Crystal & Symmetry & Case & Functional & Result \\
\hline
Cu2V2O7 & Fdd2 & (110) surface & r2SCAN & E$_{ad}$ of O using r²SCAN 3.28 eV; E$_{ad}$ of Cl using r²SCAN 0.43 eV; oxygen adsorption energy minus chlorine adsorption energy with the r2SCAN meta-GGA functional 2.85 eV \\
Pt$_8$PdCa$_3$ (0001) & R3m, No. 160 & - & r2SCAN & E$_{ad}$ of O using r²SCAN 0.12 eV; OH adsorption energy (r2SCAN) -0.89 eV; difference in adsorption energy (O minus OH) at the r2SCAN level 1.01 eV \\
Al$_4$Ru (101) & P$\bar{4}$2$_1$c, No. 114 & - & r2SCAN & E$_{ad}$ of O using r²SCAN -1.91 eV \\
Sc$_2$SbS (10$\bar{1}$4) & R$\bar{3}$m, No. 166 & - & r2SCAN & E$_{ad}$ of O using r²SCAN -1.211 eV \\
Ti$_2$MgN$_3$ (010) & Pnma, No. 62 & slab: large & r2SCAN & E$_{ad}$ of O using r²SCAN 0.068 eV \\
Co$_2$ThGe$_2$ (001) & I4/mmm, No. 139 & slab: large & r2SCAN & E$_{ad}$ of O using r²SCAN -2.02 eV \\
Sm2Co15Ga2 & R-3m & (0001) surface & r2SCAN & E$_{ad}$ of O using r²SCAN -2.075 eV \\
beta-Mn-type Al$_2$Mo$_3$C (110) & - & - & r2SCAN & E$_{ad}$ of O using r²SCAN -1.61 eV; E$_{ad}$ of C using r²SCAN 1.73 eV; carbon adsorption energy minus oxygen adsorption energy with the r2SCAN meta-GGA functional 3.34 eV \\
D019 GaFe$_3$ (10$\bar{1}$0) & - & - & r2SCAN & E$_{ad}$ of O using r²SCAN -0.608 eV \\
In$_2$NiY (010) & Cmcm, No. 63 & - & r2SCAN & E$_{ad}$ of O using r²SCAN -1.774 eV \\
Co$_3$Mn (100) & Pmmn, No. 59 & - & r2SCAN & E$_{ad}$ of O using r²SCAN -0.61 eV \\
Ga$_2$Ta$_5$C$_3$ (01$\bar{1}$2) & R$\bar{3}$m, No. 166 & - & r2SCAN & E$_{ad}$ of O using r²SCAN -1.731 eV \\